Within DFT-r2SCAN, Ce3(BO3)S3 (P-1) is found to have a Bader volume averaged over Ce sites of 19.1 Å3, a Bader volume averaged over B sites of 1.6 Å3, a Bader volume averaged over O sites of 14.4 Å3 and a Bader volume averaged over S sites of 27.9 Å3. Within r²SCAN+U, silver cobalt fluoride (AgCoF<sub>5</sub>) (C2/m) is found to have a Bader volume averaged over Ag sites of 16.1 Å3, a Bader volume averaged over Co sites of 7.1 Å3 and a Bader volume averaged over F sites of 14.9 Å3.